First-principles data

GGA-PBEsol predicts that the neutral rubidium vacancy (V_Rb) (12-fold site) in Cl2H3Rb5 (space group C2/m) (30-atom cell, from the pure elements) has a formation energy E_f of 2.7 eV. HISS predicts that GaPt6Ti (space group P4/mmm) has a N(E) within ~0.4 eV of EF of 0.375 states/eV per atom. r2SCAN+SOC predicts that the (110) surface of CaMgAgGa (space group F-43m) (12.2 Å film) has a N(E) within ~0.2 eV of EF of 0.458 states/eV per atom. PBEsol+DMFT gives the CrF6La(001) surface (space group Fm-3m) (12.6 Å film) a calculated band gap of 3.0 eV.